Calculated properties

RPBE//rev-vdW-DF2 predicts that the reaction SiH3CH3* → CH3* + SiH3* on Si-terminated Mo3Si(110) precovered with 5.9 I per nm² (1.35 nm² cell) (remark: the layer rearranges into a higher form than its reference, and a lower one may exist; the reactant is unbound in this method, so this means little) has a reaction barrier measured from the adsorbed reactant of 2.48 eV.
HSE06 gives Bi on Ge's site next to interstitial F in diamond-cubic Ge (space group Fd-3m) (in its lowest form at each charge) a change in defect formation energy at -1.5% volumetric strain under hydrostatic deformation, charge state 0 of 166 meV, a change in defect formation energy at +1.5% volumetric strain under hydrostatic deformation, charge state 0 of -160 meV, a change in defect formation energy at -2% biaxial strain in the (001) plane, most favorable orientation, charge state 0 of 290 meV, a change in defect formation energy at +2% biaxial strain in the (001) plane, most favorable orientation, charge state 0 of -277 meV, a strain-induced shift in formation energy for the lowest-energy defect orientation, uniaxial stress along [110], -1% strain, q = 0 of 64 meV and a strain-induced shift in formation energy for the lowest-energy defect orientation, uniaxial stress along [110], +1% strain, q = 0 of -74 meV.
transition-state theory on HSE06-D3(BJ)//r²SCAN+rVV10 with a CCSD(T) cluster correction predicts that the etch step (*N)3Si(NH2) + HF(g) → (*N)3SiF + NH3(g) (HF replacing NH2, with a neighbouring group of the surface as the proton's relay) on amorphous Si3N4 with 4.3 NH2 and 4.3 NH per nm² (at the Si that starts bonded to N at 1.72, N at 1.75, N at 1.77 and N at 1.77 Å, whose 1.72 Å bond breaks, 1.16 nm² cell) (remark: r2SCAN+rVV10 missed its lab check on barriers; its edge-sharing tetrahedra may be unusually reactive; one patch of a glass that a learned potential made; one site of one small amorphous model; the surface is metastable, as it has a lower form) has a log10 of the forward rate per vacant site (s⁻¹) from the gas at a reactant partial pressure of 1 Torr and 250 °C of -4.3, a log10 of the forward rate per vacant site (s⁻¹) from the gas at a reactant partial pressure of 1 Torr and 600 °C of -1.9, a log10 of the rate constant in s⁻¹ for reaction from the adsorbed state at 25 °C of -11.6, a log10 of the rate constant in s⁻¹ for reaction from the adsorbed state at 250 °C of -1.5 and a log10 of the rate constant in s⁻¹ for reaction from the adsorbed state at 600 °C of 3.9.
r²SCAN+rVV10 predicts that the reaction Si-CH3 + CH3OH → Si-OCH3 + CH4 of one molecule with one Si-CH3 bond in amorphous SiC:H dielectric whose H atomic fraction is 42% (represented by Si<sub>40</sub>C<sub>44</sub>H<sub>60</sub>) (average of 3 typical bonds) (remark: this method missed its lab check on reaction energies; the glass is a bond-switching model) has a ΔE<sub>rxn</sub> (vs. free molecule + empty glass, by-product removed to the gas phase, negative = favourable) of -1.27 eV.
r2SCAN gives the V_Al–O complex in AlCV<sub>2</sub> (space group P6<sub>3</sub>/mmc, #194) (remark: not checked against measurements) a log₁₀(N<sub>vac</sub>/N<sub>host</sub>) for a trapped O fraction of 0.5 at T = 100 °C of -6.5, a log₁₀(N<sub>vac</sub>/N<sub>host</sub>) for a trapped O fraction of 0.5 at T = 400 °C of -4.2 and a log₁₀(N<sub>vac</sub>/N<sub>host</sub>) for a trapped O fraction of 0.5 at T = 800 °C of -3.1.
ωB97M-V/SMD//B3LYP-D4 gives the first transition state in the aqueous cleavage of the Si-Si bond of SiH3-SiH3 (a cluster model of silicon) by F⁻ (1 further explicit water, etchant at 1 mol/L, associative path; at this point: Si-F forms) a Si–Si(leaving group) Wiberg bond index of 0.99, an IAO net charge q(Si) of the central atom of 0.49 e, an IAO charge on the leaving Si of 0.37 e and a WBI of the forming Si–F bond of 0.17.
LAK on r²SCAN geometries gives a Zn atom (bonded to 4 O; 3.49 Å from the defect) at an O vacancy with one H 4.1 Å away (charge -1; as H on metal; the missing O was bonded to 2 Ga and 1 Zn; the metals nearest to the vacant site are Zn at 1.3 Å, Ga at 1.4 Å, Ga at 2.5 Å, Ga at 3.3 Å and Ga at 3.7 Å) in amorphous Ga-Zn oxide (Ga:Zn = 2:1) (remark: such values missed their lab check; a learned potential made the glass; metals trap two of the electrons; includes a lasting rearrangement of the glass) a ⁶⁷Zn C_Q of 25.7 MHz.
DD-PBE0 on HSE06 geometries predicts that a defect pair of an arsenic dopant on a silicon site and a magnesium dopant on a silicon site in 4H-CSi (space group P6<sub>3</sub>mc, #186) (4H polytype, charge 0, spin 1/2, on the quasi-cubic site of Si and the quasi-cubic site of Si, about C1 symmetry, nucleus: C with 4 Si at 1.88 to 1.90 Å, 2.87 Å from the atom with the most spin, the higher in isotropic coupling's size of 2 such) has an isotropic ¹³C hyperfine coupling constant of 14.9 MHz, an axial component b of the carbon-13 hyperfine tensor (A∥ = a + 2b) of 6.61 MHz and a spin density integrated over the atom's Voronoi cell of 0.060 electrons.
r2SCAN predicts that a defect pair of a silicon dopant on a zirconium site and a strontium dopant on a zirconium site in m-O<sub>2</sub>Zr (charge -2, atom: Sr with 7 O at 2.26 to 2.53 Å, part of the defect) has a ground-state partial charge on strontium from Bader analysis of 1.59 e.
r²SCAN ΔSCF on HSE06 geometries predicts that an O atom (bonded to 2 Al at 1.80 to 1.87 Å and 1 Ga at 1.84 Å; 2.9 Å from the defect's centre; 0.7 Å into the amorphous Al2O3 from the interface at the Ga face (0001) of GaN) at an O vacancy with added 2 H (charge 0; 0.7 Å into the amorphous Al2O3 from the interface at the Ga face (0001) of GaN) in a stack of Al<sub>2</sub>O<sub>3</sub> film on the GaN(0001) substrate (remark: atoms' shifts narrowly missed their lab check; one small model of the interface; the glass has partly ordered) has an O 1s BE shift vs. the same atom without the defect of 0.06 eV.
PBEsol predicts that perovskite SrTiO<sub>3</sub> with 1 In_Ti and 1 Nb_Ti substitutions in 8 formula units (most stable configuration found, fully relaxed, P1 symmetry, pseudocubic a ≤ b ≤ c, clamped single-domain values at 0 K) (remark: the same calculation in r2SCAN+rVV10 missed its lab check; a very soft mode makes the permittivity uncertain along one axis; functionals disagree over twofold along one direction; the cell is polar, so this may be a frozen ferroelectric's response; omits the quantum motion that keeps real SrTiO3 non-polar) has a ⟨ε<sub>s</sub>⟩ of 118, an a-axis static dielectric constant of 149, a static ε<sub>r</sub> along b of 144 and a static permittivity parallel to the c axis of 61.2.
r²SCAN+rVV10 on rescaled r²SCAN geometries gives F trapped at a vacancy of Ti in Ti2AlN (space group P63/mmc) (F next to 1 Al and 2 Ti) (remark: not checked against measurements) an interstitial F–vacancy binding energy without zero-point correction (positive = attractive) of 1.00 eV and an E<sub>b</sub>(F–vacancy) for interstitial F (positive = bound, incl. r²SCAN ZPE) of 0.97 eV.
TASK predicts that a gallium vacancy near the interface of SiO<sub>2</sub> with the two polar faces of Al<sub>0.25</sub>Ga<sub>0.75</sub>N (1.2 Å inside Al<sub>0.25</sub>Ga<sub>0.75</sub>N from its N-polar (000-1) interface with SiO<sub>2</sub> (interface 2), bonded to 4 N) (remark: one site in one model; the defect moves or rebonds away from this site; includes a wider rearrangement of the stack; not converged with the cell's size; the same calculation in HSE06 missed its lab check) has an effective Hubbard correlation energy U of the defect at charge +3 of 0.82 eV, an effective Hubbard correlation energy U of the defect at charge +2 of 0.91 eV, an effective Hubbard correlation energy U of the defect at charge 0 of -0.05 eV and an effective Hubbard correlation energy U of the defect at charge -1 of 0.11 eV.
r²SCAN + T-matrix and Boltzmann transport gives Ni on Hf's site in monoclinic HfO2 (space group P21/c) (charge -2, 2 unpaired electrons, no free-carrier scattering, 1e20 defects/cm³, averaged over directions) (remark: this method missed its lab check on dopants that give free carriers; the defect's scattering is probably a little low; leaves out scattering by the defect's spin or reorientation; the host's anharmonic force constants fit less well than usual) a lattice thermal conductivity reduction at 300 K of 15 % and an added lattice thermal resistivity Δ(1/κ<sub>L</sub>) at 300 K of 13 m K/kW.
optB88-vdW//rev-vdW-DF2 predicts that H atom transfer from adsorbed CH<sub>2</sub>CHCC to the Al-terminated Ni<sub>2</sub>Al<sub>3</sub>(10-11) surface, leaving CHCHCC* (remark: the same calculation in rev-vdW-DF2 missed its lab check) has a reaction barrier measured from the adsorbed reactant of 1.33 eV.
r2SCAN gives an O atom (bonded to 3 In; 3.91 Å from the defect) at interstitial H (charge -1; as H on metal; nearest metals In at 1.9 Å, In at 2.0 Å, Ga at 2.7 Å, In at 3.2 Å and In at 3.2 Å) in amorphous In-Ga oxide (In:Ga = 3:1) (remark: not checked against measurements; a learned potential made the glass; usually not the lowest form at this charge; includes a lasting rearrangement of the glass; without the cell's charged background, about 0.2 eV higher per unit of positive charge; with the core hole its sign may differ) an O 1s binding energy shift in the initial-state approximation, relative to the O mean in the pristine film of -0.19 eV and an initial-state chemical shift of the O 1s XPS binding energy from the same atom's defect-free value of -0.05 eV.
r²SCAN+rVV10 predicts that one selenium atom on free-standing monolayer hexagonal BN with a 21.8° tilt boundary made of pentagons and heptagons, with N–N bonds (relaxed defect not equivalent on both faces, the upper face chosen by convention) (remark: r2SCAN+rVV10 missed the one such barrier measured; bonds of the sheet break open; the atom probably desorbs more easily than it passes) has an above-to-below crossing barrier from the landing site of 4.07 eV and a permeation barrier from below, referenced to the landing site of 4.07 eV.
r2SCAN gives a defect pair of a lanthanum dopant on a calcium site and hydrogen at an interstitial site in CaF<sub>2</sub> (space group Fm-3m, #225) (net charge 0 e) (remark: such values missed their lab check, which had only other elements) an average change in fluorine 1s binding energy from its perfect-crystal value for 4 atoms 2.1 Å from the defect center (initial-state approximation) of 0.44 eV, an average change in calcium 2p binding energy from its perfect-crystal value for 2 atoms 3.0 Å from the defect center (initial-state approximation) of 0.13 eV, an average change in fluorine 1s binding energy from its perfect-crystal value for 4 atoms 3.3 Å from the defect center (initial-state approximation) of 0.37 eV, an average change in fluorine 1s binding energy from its perfect-crystal value for 3 atoms 3.4 Å from the defect center (initial-state approximation) of -0.04 eV and a F 1s E<sub>B</sub>(defective) − E<sub>B</sub>(pristine) in the initial-state picture for an atom 3.5 Å from the defect centre of -0.06 eV.
RPBE//rev-vdW-DF2 predicts that dissociation of adsorbed SiH<sub>2</sub>Cl<sub>2</sub> into SiHCl<sub>2</sub>* and H* on Si-terminated WSi<sub>2</sub>(112) (tetragonal phase) bearing 9.6 CO per nm² (surface cell area 1.24 nm²) (remark: the surface itself rearranges; the layer rearranges into a lower form than its reference; the layer has a lower arrangement that the search missed; counts from the reactant's rearranged layer; the top may be too high, as its layer is in a higher form than the reactant's; the search may have missed a lower arrangement of the layer; may include a further rebuilding of the surface; the layer is metastable; only an estimate, as no saddle converged; the reactant is unbound in this method, so this means little) has a reaction barrier measured from the adsorbed reactant of 2.41 eV.
r2SCAN gives a rhenium dopant on a silicon site in SiTi (space group Pnma, #62) (remark: not checked against measurements) a solution energy of Re relative to bulk Re and bulk Si of 2.41 eV.
r²SCAN on r²SCAN+rVV10 geometries predicts that a C atom (in C5H5Co; bonded to H, 2 C and Co; one of 5 alike) of the adsorbed product of the step O-H* + CoCp2 → O-Co(C5H5)* + CpH on (0001)-oriented α-Al<sub>2</sub>O<sub>3</sub> with its surface hydroxylated to 15.3 bridging OH per nm² (adsorption density 0.73 nm⁻²) (remark: the program warned about the relaxation's electronic state; the product may have lower forms) has an initial-state Bader charge of C (no core hole) of -0.14 e, a Bader charge of C with the core hole (hole charge included) of -1.24 e, an adsorbate Bader electron gain in the core-hole state (overstates charge transfer) of 0.18 and a highest minus lowest initial-state C 1s core-level shift (CLS) among like atoms of 0.07 eV.
PBEsol on r²SCAN geometries predicts that vacancy-mediated migration of bismuth in AlRh (space group Pm-3m, #221) (substitutional on the Al site, paired with V_Al) (remark: not checked against measurements; an upper bound; activation energies built on it missed their lab check) has a migration barrier in all three dimensions of 2.21 eV and a highest transition-state energy among the impurity hops, referenced to the ground-state impurity–vacancy complex of 1.70 eV.
r2SCAN predicts that cubic ZnS (F-43m) with I/(I+S) = 6.25% (1.6×10²¹ cm⁻³) (periodic charge-neutral doping, pristine r2SCAN lattice constants) (remark: the same calculation in HSE06 missed its lab check) has a SOC-induced change in the optical effective mass (undoped host, rigid-band approximation, same electron concentration) of 0.0 %.
rev-vdW-DF2//r²SCAN+rVV10 predicts that Si<sub>0.5</sub>Ge<sub>0.5</sub>(100)-p(2×2) buckled dimers + 9.8 Cl/nm² (adsorbed on the bare surface) (1.23 nm² surface cell) (remark: a rebuilt layer, which a real surface needn't reach; one random arrangement of the alloy; r2SCAN+rVV10 missed its lab check on level shifts) has a shift of the vacuum level from the unmodified surface, relative to the potential deep in the slab of 0.41 eV.
rev-vdW-DF2 predicts that the band of the Si-O stretch of O bonded to Mo and Si (mixed with the antisymmetric Mo-O stretch of O bonded to Mo and Si; the lower in wavenumber of 2 such; one mode per cell) at the reacting site after the step O-H* + O-MoO2Cl* → (O)2MoO2* + HCl (earlier: MoO2Cl2 binds at O-H and loses Cl as HCl) on Si(100)-2×1 saturated with one OH and one H per dimer (OH groups aligned on one side of the row) (cell area 1.2 nm²) (remark: not checked against measurements; the product may have lower forms) has an I<sub>IR</sub> per cell (E ⊥ surface) of 0.0 km/mol.
PBEsol predicts that interstitial N at the 1/2⟨111⟩ screw dislocation in Nb (space group Im-3m) (Burgers vector 1/2⟨111⟩, line along ⟨111⟩, one defect per 8.5 Å of line) has a nearest-neighbor distance of N at the dislocation core of 2.06 Å, a Löwdin charge on N at the dislocation core of -0.60 e, a lowest-energy site to core center distance of 3.7 Å and an excess Voronoi volume of the lowest-energy site, evaluated in the undecorated dislocation core of 1.1 %.
r2SCAN predicts that F-43m InSb containing 4.5×10²⁰ cm⁻³ of Ca_In defects (3.12% of In sites) (periodically repeated neutral impurity, at the pure host's r2SCAN+rVV10 lattice constants, SOC not included) (remark: the same calculation in HSE06 missed its lab check) has a doping-induced increase in optical bandgap of 0.460 eV, a hole Drude effective mass of 0.431 m₀ and a Drude plasma frequency of 1.20 eV.
PBEsol predicts that a random distribution of Mg on the Ta sublattice of Ta (space group Im-3m, #229) (N<sub>defects</sub>/N<sub>sites</sub> = 6.0/100) has a ρ<sub>calc</sub> of 16.2 g/cm³ and a ΔV/V<sub>0</sub> vs. the defect-free crystal with equal site count (uncertainty ≥ 0.5 percentage points) of 0.6 %.
LAK on r²SCAN geometries gives a Zn atom (bonded to 3 O and 1 H; to 4 O without the defect; 2.06 Å from the defect) at an O vacancy holding two H (charge +2; as one H on metal and a hydroxyl; the missing O was bonded to 1 Ga and 2 Zn; nearest metals Ga at 1.7 Å, Zn at 2.1 Å, Zn at 2.1 Å, Zn at 2.9 Å and Zn at 3.8 Å) in a-GaZnO (Ga:Zn = 1:1) (remark: such values missed their lab check; a learned potential made the glass) a ⁶⁷Zn C_Q of 39.4 MHz.
LC-ωPBE-D3(BJ)/SMD//B3LYP-D4 gives the GeH<sub>2</sub>(GeH<sub>3</sub>)-GeH<sub>3</sub> + HF reaction in water (Ge-Ge cleavage, Ge cluster model) (reactants plus 2 explicit H2O, etchant conc. 1 M, direct non-adduct route) (remark: this method missed its lab check) a free energy of the pre-reaction complex with respect to the isolated reactants at 25 °C of 24.5 kJ mol⁻¹, a Gibbs energy at 25 °C of the activated complex (forming Ge···F, breaking Ge···Ge, transfer of 3 H) minus that of the isolated reactants of 184.3 kJ mol⁻¹ and a G<sub>rel</sub> of the product complex (25 °C, reference: infinitely separated reactants) of 34.8 kJ mol⁻¹.
HSE06 predicts that a tungsten dopant on a titanium site in rutile (O<sub>2</sub>Ti) (spin state with total moment 0 μB for defect charge +2 and 1 μB for defect charge +1) (remark: depends on the cell's size; such energies were too low in their lab check) has a vertical defect-to-conduction-band transition energy, initial charge +1 of 1.40 eV.
harmonic transition-state theory on RPBE//rev-vdW-DF2 gives the surface step CH<sub>3</sub>NC(CH<sub>3</sub>)O* + O* → CH<sub>3</sub>C(O)NCH<sub>2</sub>* + OH* on the (0001) face of cobalt a log10 of the forward rate constant in s⁻¹ at 200 °C, per site at unit coverages of -0.7, a log10 of the forward rate constant in s⁻¹ at 300 °C, per site at unit coverages of 1.6, a log10 of the forward rate constant in s⁻¹ at 400 °C, per site at unit coverages of 3.3 and a log₁₀(k_−1/s⁻¹), reverse step, per site with θ = 1 for each reacting adsorbate, T = 300 °C of 5.3.